Simulation summary

- reaction Co(Cp)* → Co(cyclo[CCHCHCHCH])* + H* on Si-terminated CoSi2(111): r²SCAN+rVV10//rev-vdW-DF2 (remark: the same calculation in rev-vdW-DF2 missed its lab check) reaction barrier measured from the adsorbed reactant 1.92 eV
- scission of surface-bound CH3CO into surface-bound CH3 and CO on Mo(321): RPBE//rev-vdW-DF2 reaction barrier measured from the adsorbed reactant 1.12 eV
- CCC* dissociation into C2* and C* on Ru(0001): r²SCAN+rVV10//rev-vdW-DF2 (remark: the same calculation in rev-vdW-DF2 missed its lab check; only an estimate, as no saddle converged) reaction barrier measured from the adsorbed reactant 1.34 eV
- the reaction Rh(CH3C(O)CHC(CH2)O)(cod)* → Rh(cod)* + CH3C(O)CHC(CH2)O* on Rh(211), cod: 1,5-cyclooctadiene: r²SCAN+rVV10//rev-vdW-DF2 (remark: the same calculation in rev-vdW-DF2 missed its lab check; the slab's lower magnetic state isn't used) reaction barrier measured from the adsorbed reactant 0.83 eV